Computed values

compound & symmetry & case & functional & remark & result \\
\hline
alpha-TeO2 & - & substitutional P on the O site & r²SCAN & - & unpaired electrons (charge +5) 0.0; unpaired electrons (charge +4) 1; unpaired electrons (charge +2) 1; unpaired electrons (charge +1) 0.0; unpaired electrons (charge -1) 0.0 \\
uncovered (111) face of rhodium & - & surface Rh atom (bonded to 9 Rh, and to Si of the adsorbate; 0.1 Å above the adsorbate-free surface's top heavy atom; one of 3 alike) beside reacted SiI4 (split into ISi (on Rh) and 3 × I (on Rh)), at a coverage of 1.01/nm² & PBEsol ΔSCF on r²SCAN+rVV10 geometries & its lab check passed, but had no case like this; other products may be lower & core-level Rh 3d5/2 binding energy (from the Fermi level, calibrated to one measured line) 306.86 eV; core-level Rh 3d5/2 binding-energy shift (relative to the substrate's own line) -0.35 eV \\
a-Si:H (10% H, H12Si108 cell) & - & 5 cells, 120 atoms per cell & PBE0-D3(BJ) on r²SCAN+rVV10 geometries & a learned potential made the glass & computed median gap at Γ with tail states 2.23 eV \\
the gas-phase dissociative ionization e⁻ + Si(NH2)2 → Si(NH2) + NH2⁺ + 2 e⁻ & - & - & CCSD(T)//ωB97X-D3(BJ) & not checked against measurements & thermochemical threshold energy at 0 K 15.38 eV \\
amorphous In-Ga-Zn oxide (In:Ga:Zn = 3:2:1) & - & O atom (bonded to 2 In and 1 Ga; 3.91 Å from the defect) at interstitial H (charge -1; as a hydroxyl; nearest metals In at 2.6 Å, In at 2.7 Å, In at 2.9 Å, In at 2.9 Å and Ga at 3.2 Å) & HSE06 on r²SCAN geometries & such values missed their lab check; a learned potential made the glass; it may ionize in a larger cell; metals trap two of the electrons, and in HSE06 such forms are almost never as stable as charge +1 & quadrupole coupling C_Q of ¹⁷O 5.20 MHz \\
the gas-phase dissociative ionization e⁻ + Htfac → CF3C(OH)CHC(O)CH2⁺ (rearranged) + H + 2 e⁻ & - & parent molecule: trifluoroacetylacetone (enol) & ωB97M-V//ωB97X-D3(BJ) & - & thermochemical threshold energy at 0 K 12.24 eV \\
otherwise H-covered Si(001)-2×1, with one C atom in the nearest like top site that isn't bonded to the site & - & reaction Ge2H6(g) → GeH3* + GeH3* (dissociative adsorption) at the two atoms of one dimer (bare Si and bare Si), 2.36 nm² cell & transition-state theory on rev-vdW-DF2//r²SCAN+rVV10 & r2SCAN+rVV10 missed its lab check on barriers; a lower path may exist & log10 of the rate constant of crossing the barrier in s⁻¹ (from the adsorbed state, 800 °C) 10.9; log10 of the rate constant of crossing the barrier in s⁻¹ (from the adsorbed state, 1000 °C) 11.2 \\
NO adlayer/HfSi(210) (Si-terminated, b < c < a) & - & supercell area of 1.07 nm² & optB88-vdW//rev-vdW-DF2 & not checked against measurements; the surface itself rearranges; at best metastable in rev-vdW-DF2 & mean adsorption energy per adsorbate (negative if bound) (9.4 per nm²) -2.49 eV; mean adsorption energy per adsorbate (negative if bound) (10.3 per nm²) -2.39 eV \\
orthorhombic Lu2Pt & Pnma & r2SCAN-relaxed structure, b < a < c & HSE06 & - & ballistic conductance per area (across the (111) plane) 0.364 ×10¹⁵ S/m² \\
the gas-phase dissociative electron attachment e⁻ + ZrF3 → ZrF2 + F⁻ & - & - & B2GP-PLYP-D3(BJ)//ωB97X-D3(BJ) & not checked against measurements; a ground state's spin is unsure & thermochemical threshold energy at 0 K 3.58 eV \\
gas-phase reaction SeH(NEt2) → Se + HNEt2 & - & - & transition-state theory on PBE0-D3(BJ) & not checked against measurements; the products need a change of spin & log10 of the high-pressure rate constant in s⁻¹ (200 °C) -1.4; log10 of the high-pressure rate constant in s⁻¹ (300 °C) 1.2; log10 of the high-pressure rate constant in s⁻¹ (400 °C) 3.0 \\
substitutional P at a lattice site 2.2 Å below the stepped Ir(211) surface & - & - & RPBE on rescaled rev-vdW-DF2 geometries & the same calculation in rev-vdW-DF2 missed its lab check on pure metals; metastable, as the impurity lies over 1 eV lower away from the site & substitution energy (P taken from gaseous PH3 minus 3/2 H2, Ir returned to solid Ir) 0.77 eV; segregation energy (from the like site 4.6 Å deep, negative if this site is favored) -0.73 eV \\
OH-terminated α-cristobalite SiO2(101) bearing 4.9 single Si–OH groups per square nanometer & - & Cl atom (in Cl3Hf; bonded to Hf; accepting an H bond from O; one of 3 alike) of the adsorbed product of the step O-H* + HfCl4 → O-HfCl3* + HCl, at a coverage of 0.61/nm² & PBEsol ΔSCF on r²SCAN+rVV10 geometries & its lab check passed, but had no case like this; the product may have lower forms & core-level Cl 2p3/2 binding energy (from the vacuum level of the adsorbate-free surface, calibrated to one measured line) 204.85 eV \\
In-Ga-Zn oxide (amorphous, 1:3:6 metal atomic ratio) & - & Ga atom (with a share of the trapped electrons; neighbours O at 1.91, 1.92 and 1.96 Å; nearest metal Zn at 2.49 Å; 1.54 Å from the defect) at an O vacancy holding one H (charge -1; as H on metal; the missing O was bonded to 1 Ga and 2 Zn; nearest metals Ga at 1.5 Å, Zn at 1.7 Å, Zn at 1.8 Å, Zn at 2.7 Å and Ga at 3.3 Å) & r²SCAN & not checked against measurements; a learned potential made the glass; metals trap two of the electrons, and in HSE06 such forms are almost never as stable as charge +1; without the cell's charged background, about 0.2 eV higher per unit of positive charge; with the core hole its sign may differ & initial-state Ga 1s binding-energy shift (relative to its element's mean in the defect-free film) 0.09 eV; initial-state Ga 1s binding-energy shift (relative to the same atom without the defect) 0.14 eV \\
RuCpEt(CO)2 adsorbed on β-Si3N4(0001) with 6.0 F and 6.0 NH per nm² & - & coverage 0.67 per nm², intact & r²SCAN+rVV10 & - & deformation energy of the surface 0.02 eV; deformation energy of the adsorbate 0.03 eV; interaction energy of the deformed adsorbate and surface -0.76 eV; nonlocal dispersion term of the adsorption energy -0.46 eV \\
HfSb & P213 & r2SCAN structure & GGA-PBEsol & - & product ρλ of resistivity and mean free path (constant mean free path) 18.1 ×10⁻¹⁶ Ω m² \\
LaF3(0001) & - & reaction La(THF)* + 3 F* → La vacancy + LaF3(THF)(g) at a top La atom (originally bonded to 9 F), 1.33 nm² supercell & ωB97M-V//r²SCAN+rVV10 & not checked against measurements & desorption energy of the etch product 6.40 eV \\
gas-phase ion-pair formation e⁻ + Mo(tBu)F5 → MoF5⁻ + tBu⁺ + e⁻ & - & - & ωB97M-V//ωB97X-D3(BJ) & not checked against measurements & thermochemical threshold energy at 0 K 4.14 eV \\
polar o-phase of HfO2 (Pca2₁) & - & (111)-oriented film, +3% biaxial strain & GGA-PBEsol & not checked against measurements & mean static permittivity (at fixed strain) 27.0; static permittivity normal to the film (at fixed strain) 24.2; mean optical permittivity 5.11; static permittivity along the long axis a (at fixed strain) 21.8; static permittivity along b (at fixed strain) 30.1; static permittivity along the polar axis c (at fixed strain) 29.1 \\
monolayer 1T-SnSe2 (free-standing) containing O2_Se & - & - & rev-vdW-DF2 & not checked against measurements & formation energy when neutral (from O2 gas and solid Se) -2.62 eV \\
In-Ga-Zn oxide (amorphous, 1:3:2 metal atomic ratio) & - & Ga atom (neighbours O at 1.82, 1.83, 1.84 and 1.93 Å; nearest metal Ga at 3.09 Å), quenched sample no. 5, free of defects & r²SCAN & not checked against measurements; a learned potential made the glass & initial-state Ga 1s binding-energy shift (relative to its element's mean in the defect-free film) -0.15 eV \\
gaseous Ru(allyl)(cod)⁺ & - & singlet, cation of: (allyl)(1,5-cyclooctadiene)ruthenium & ωB97X-D3(BJ) & - & Hirshfeld charge on the Ru atom 0.51 e; Hirshfeld charge on the allyl ligand 0.14 e; Hirshfeld charge on the 1,5-cyclooctadiene ligand 0.35 e \\
unsaturated bond on a Ge atom bonded to three other Ge atoms, close to the interface of GeO2 on Ge(001) & - & 1.5 Å into the Ge from interface 2, total charge +1, reaction: Ge-H + H on an anion → bare Ge + H2 & r²SCAN & one path at one site in one model; the reactants have a lower arrangement; not checked against measurements & energy of the initial state relative to the neutral dangling bond alone, H2 in the gas and a hole at the valence edge of Ge -0.05 eV \\
loss of one H atom from adsorbed CH2CH to the surface, forming C2H2* and H*, on Al-terminated CuAl2(001) (θ phase) & - & - & optB88-vdW//rev-vdW-DF2 & not checked against measurements & reaction energy (each species adsorbed separately) 0.81 eV \\
wurtzite ZnO with 16.7% Na and 16.7% Al on the cation sublattice & - & unstressed, disorder represented by a single Zn32Na8Al8O48 quasirandom cell & r²SCAN+rVV10 & - & effective coordination number of Zn 3.8; mean bond length of Zn 1.959 Å; effective coordination number of Na 4.0; mean bond length of Na 2.192 Å; effective coordination number of Al 3.9; mean bond length of Al 1.785 Å \\
an extra Ir atom in amorphous Pd80Si20 & - & relaxed from the largest voids, mean over sites & r²SCAN & not checked against measurements; a learned potential made the glass & solution energy (against bulk Ir) 1.03 eV \\
cubic MgO & Fm-3m & vacancy-assisted diffusion of substitutional Cl on O sites, path: the lowest for long-range travel, charge +1 & r²SCAN & a rival form or path lies close; a doubtful electronic state; not checked against measurements & lowest principal value of the saddle's elastic dipole less the ground state's orientation average (positive if it expands the crystal) 6.2 eV; middle principal value of the saddle's elastic dipole less the ground state's orientation average (positive if it expands the crystal) 8.7 eV; highest principal value of the saddle's elastic dipole less the ground state's orientation average (positive if it expands the crystal) 18.8 eV \\
FSG (SiOF) with 7 at.% F (modeled as Si36F8O68) & - & reaction Si-O + H2 → Si-H + H-O of one molecule with one Si-O bond, one bond picked for low TS energy, r = 1.62 Å, attacked Si coordination: 1 F + 3 O, leaving O coordination: 2 Si, angle at leaving atom: 122° & r²SCAN+rVV10 & the glass is a bond-switching model & zero-point correction to the energy of the molecule beside the bond before it reacts (relative to the free gas and the empty glass) 0.05 eV; zero-point correction to the transition-state energy (relative to the free gas and the empty glass) 0.12 eV; zero-point correction to the reaction energy (from the free gas and the empty glass) 0.24 eV \\
indium zinc oxide (amorphous, 1 In per 5 Zn) & - & O atom (neighbours Zn at 1.92 Å (which has 5 O), Zn at 1.93 Å (4 O), Zn at 1.95 Å (4 O), Zn at 2.06 Å (5 O)), quenched sample no. 1, free of defects & r²SCAN ΔSCF & not checked against measurements; a learned potential made the glass & core-level O 1s binding-energy shift (relative to its element's mean in the defect-free film) -0.52 eV \\
gas-phase electron-impact dissociative ionization e + SF3Br → SF3⁺ + Br + 2e & - & - & PBE0-D3(BJ)//ωB97X-D3(BJ) & not checked against measurements & thermochemical threshold energy at 0 K 10.24 eV \\
clean (010)-oriented NiSi surface (Pnma convention, b shorter than a and c) & - & Cl atom (in C2H6ClSi; bonded to Si, and to Ni of the surface) of reacted SiMe2Cl2 (split into C2H6ClSi (on Ni and Si) and Cl (on Si)), at a coverage of 0.89/nm² & RPBE ΔSCF on r²SCAN+rVV10 geometries & its lab check passed, but had no case like this; the thin slab distorts; the surface is metastable, as it has a lower form; other products may be lower & core-level Cl 2p3/2 binding energy (from the Fermi level, calibrated to one measured line) 199.41 eV \\
reaction Sc(C2H4)Cp2* → ScCp2* + C2H4* on Al/Sc-terminated Al3Sc(111) & - & - & RPBE//rev-vdW-DF2 & an earlier saddle may be higher; no saddle was found on the path & energy of the proposed path's top above the adsorbed reactant 0.73 eV \\